Calculated properties

| Formula | Space group | Functional | Atomic volume [Å³ per atom] |
|---|---|---|---|
| Al4AsN3 | Cm | hybrid DFT (HSE06) | 13.0 |